compound & case & theory & remark & result \\
\hline
tetragonal (P42/nmc) HfO2 with In on 6.25% of the cation sites and compensating vacancies on 1.56% of the O sites & clamped to the polar phase's (111) plane at -2% biaxial strain, in its own lowest orientation, one quasi-random Hf30In2O63 cell & r2SCAN meta-GGA & the same calculation in r2SCAN+rVV10 missed its lab check; the tetragonal cell is distorted, and is tetragonal only on average & mean static permittivity (at fixed strain) 22.2; static permittivity normal to the film (at fixed strain, with its fourfold axis at about 55° to the film's normal) 17.3; lowest principal static permittivity (at fixed strain) 15.9; middle principal static permittivity (at fixed strain) 19.5; highest principal static permittivity (at fixed strain) 31.1 \\
silicon dangling bond with two Si neighbors and one O neighbor, near the interface between Si(001) and SiO$_2$ & 1.2 Å into the Si from interface 1, total charge 0, reaction: Si-H + H2O → Si-OH + H2 & HSE06 + transition-state theory with a kT/h prefactor & one path at one site in one model; the products have a lower arrangement; not checked against measurements & log10 of the zero-point-corrected reverse rate per second (at 125 °C) -0.9; log10 of the zero-point-corrected reverse rate per second (at 400 °C) 5.0 \\
amorphous InGaZnO4 of low density (4.75 g/cm³) & O atom (bonded to 1 Ga and 2 Zn; 2.73 Å from the defect) at interstitial H (charge -1; as H on metal; nearest metals Ga at 1.6 Å, In at 2.3 Å, Zn at 2.7 Å, Ga at 3.0 Å and Ga at 3.0 Å) & r2SCAN meta-GGA & not checked against measurements; a learned potential made the glass; usually not the lowest form at this charge; includes a lasting rearrangement of the glass; without the cell's charged background, about 0.2 eV higher per unit of positive charge; with the core hole its sign may differ & initial-state O 1s binding-energy shift (relative to its element's mean in the defect-free film) -0.34 eV; initial-state O 1s binding-energy shift (relative to the same atom without the defect) 0.01 eV \\
amorphous InGaZnO_x (In/Ga/Zn molar ratio 3/1/1) & O atom (bonded to 1 In, 1 Ga and 2 Zn; 2.86 Å from the defect) at an O vacancy holding two H (charge +2; as one H on metal and a hydroxyl; the missing O was bonded to 3 In and 1 Ga; nearest metals Ga at 1.7 Å, In at 2.3 Å, In at 2.6 Å, In at 2.9 Å and In at 3.3 Å) & LAK on r2SCAN geometries & such values missed their lab check; a learned potential made the glass & quadrupole coupling C_Q of ¹⁷O -2.39 MHz \\